Calculated properties

Compound & Case & Theory & Cl 3p character of the excess-electron orbital in the relaxed anion [%] & Ge 4s character of the excess-electron orbital in the relaxed anion [%] & Ge 4p character of the excess-electron orbital in the relaxed anion [%] & N 2p character of the excess-electron orbital in the relaxed anion [%] & rms radius of the added electron's orbital at the anion equilibrium geometry [Å] \\
\hline
gaseous GeCl3(NHtBu) & name: (tert-butylamino)trichlorogermane & ωB97M-V//ωB97X-D3(BJ) & 44 & 28 & 16 & 5 & 2.2 \\